DFT results

| crystal | symmetry | case | functional | remark | result |
|---|---|---|---|---|---|
| Sr2FeAlO6 | P4/mmm | neutral Sr vacancy, 40-atom cell | TM | - | D(E) averaged from about 0.4 eV below to about 0.4 eV above E_F 0.393 states/eV per atom; spin polarisation near the Fermi level -32.13 %; maximum spin magnetic moment on a single atom 2.393 μ_B |
| La3AgN | Cmcm | neutral vacancy on the La sublattice (14-fold site), supercell of 30 atoms | vdW-DF2 | - | D(E) averaged from about 0.4 eV below to about 0.4 eV above E_F 0.955 states/eV per atom |
| Fr2PtH4 | I4/mmm | neutral vacancy on the H sublattice, 28-atom cell, chemical potentials of the pure elements | HSE | doubtful: it includes the strain energy of another functional's geometry | energy of formation 1.47 eV |
| InScO3 | R3m | (11-20) slab, 3.4-Å-thick slab | HSE | - | calculated minimum vertical band gap 3.570 eV |
| Ru5Rh7 | P2/m | Au incorporated on the Rh sublattice (next to 5 Rh and 7 Ru), 1 in every 14 substituted | r²SCAN | - | lattice parameter a 5.384 angstrom; b lattice parameter 3.797 angstrom; c 8.521 angstrom; doped-site bond distance d_avg, averaged over the 12 nearest neighbours 2.742 angstrom; per-atom volume change ΔV/V_0 1.083 % |
| Hf3Sn2S2Se8 | P-3m1 | Pb incorporated on the Sn sublattice, 1 in every 6 substituted | GGA-PBEsol | doubtful: it includes the strain energy of another functional's geometry | ΔE_sub 1.14 eV |
| Th2N2Se | P-3m1 | (11-20) slab, 4.0-Å-thick slab | GGA-PBEsol | - | specific surface energy 1.15 J m⁻² |
| TiPtSTe3 | P3m1 | neutral vacancy on the S sublattice, supercell of 24 atoms | r2SCAN+D3(BJ) | - | average outward relaxation of the first-neighbor shell around the defect 0.389 angstrom; displacement d_max of the most displaced host atom 0.403 angstrom |
| La4Co2Zn3 | P2/m | - | MACE-MPA-0 (machine-learned potential) | - | ΔH_f -0.26 eV atom⁻¹ |
| Ru2CoNiGe4 | Cm | (010) surface, 7.5 Å film | HSEsol | - | D(E) averaged from about 0.2 eV below to about 0.2 eV above E_F 0.321 states/eV per atom |
| NbW | P4/nmm | (001) slab, 12.9-Å-thick slab | r²SCAN | - | work function Φ 3.89 eV |
| Mg3ZrIr4 | P4/mmm | neutral Mg-on-Ir antisite defect, supercell of 32 atoms | r2SCAN+SOC | - | D(E) averaged from about 0.4 eV below to about 0.4 eV above E_F 0.329 states/eV per atom |
| HfNb5B4 | P4/m | - | HISS | - | calculated bandgap energy 0.00 eV |
| 2H-germanium | - | substitutional B impurity, 1 in every 48 substituted | LDA | doubtful: it includes the strain energy of another functional's geometry | ΔE_sub 0.79 eV |
| La4PtSeTeS | Imma | - | HSE | - | calculated bandgap energy 0.00 eV |
| Co3TlInO8 | Cm | - | r²SCAN | - | calculated bandgap energy 0.00 eV |
| Ta3Nb4Co6 | R-3m | - | r²SCAN | - | D(E) averaged from about 0.4 eV below to about 0.4 eV above E_F 0.971 states/eV per atom; G_H 113.8 GPa; Young's modulus (Voigt–Reuss–Hill average) 293.8 GPa; elastic tensor component C11 409.7 GPa; elastic tensor component C12 128.6 GPa; elastic tensor component C13 158.2 GPa |
| CrCo5Al4 | P4/mmm | (101) slab, 11.1-Å-thick slab | MACE-MPA-0 (machine-learned potential) | - | specific surface energy 2.61 J m⁻² |
| RhPd3Te6 | R3 | Fe incorporated on the Pd sublattice (site 2 of 3), 1 in every 12 substituted | r²SCAN | - | spin polarisation near the Fermi level -4.81 %; total spin moment m_s of the cell 2.323 μ_B; maximum spin magnetic moment on a single atom 2.399 μ_B |
| MoAl5 | R-3c | Ag incorporated on the Mo sublattice, dopant: Ag, 25% | r²SCAN | - | D(E) averaged from about 0.4 eV below to about 0.4 eV above E_F 0.359 states/eV per atom |
| Sc2Cu2In | P4/mbm | (100) slab, 14.3-Å-thick slab | GGA-PBEsol | - | specific surface energy 1.64 J m⁻² |
| spinel cadmium indium selenide | - | neutral Cd-on-In antisite defect, supercell of 28 atoms | r²SCAN | - | average outward relaxation of the first-neighbor shell around the defect 0.030 angstrom; displacement d_max of the most displaced host atom 0.034 angstrom |
| yttrium nickelate | R-3c | neutral vacancy on the Y sublattice, supercell of 40 atoms | r²SCAN | doubtful | spin polarisation near the Fermi level 72.54 % |
| Ba2VO4 | P21/c | P incorporated on the O sublattice (site 3 of 4), 1 in every 16 substituted | r²SCAN | - | ΔE_sub 3.91 eV |
| Pd8InSn2 | Immm | neutral Pd-on-Sn antisite defect, 33-atom cell, chemical potentials of the pure elements | HSE | doubtful: it includes the strain energy of another functional's geometry | energy of formation 2.71 eV |
| Cu2ZnIn2S5 | P1 | Si incorporated on the In sublattice (site 1 of 2), 1 in every 8 substituted | LDA | doubtful: it includes the strain energy of another functional's geometry | ΔE_sub 0.98 eV |
| Hf3ZrBi2P2 | P3m1 | - | SCAN | doubtful: it includes the strain energy of another functional's geometry | ΔH_f -0.94 eV atom⁻¹ |
| InPbClI2 | Cmcm | two-dimensional (2D) nanosheet, layer number N = 1 | rVV10 | - | calculated minimum vertical band gap 2.297 eV |
| Ba2CoMoO6 | Fm-3m | W incorporated on the Mo sublattice, 1 in every 4 substituted | r²SCAN | doubtful: the cells may differ in a second way, such as a distortion that only some of them made, so their differences needn't come from the stated change | D(E) averaged from about 0.4 eV below to about 0.4 eV above E_F 0.225 states/eV per atom; spin polarisation near the Fermi level -98.55 % |
| ScGa3Al3N7 | R3m | - | r2SCAN+D3(BJ)-ATM | - | calculated largest gap near E_F 1.800 eV; calculated energy of the lowest unoccupied state relative to the highest occupied state 1.800 eV |
| SrPd2Sb | Pnma | (010) slab, 10.6-Å-thick slab | GGA-PBEsol | - | specific surface energy 1.12 J m⁻² |
| ZrRhZnIn | F-43m | neutral Zn-on-In antisite, 32-atom cell, from the pure elements | SevenNet-0 (machine-learned potential) | - | energy of formation -0.02 eV |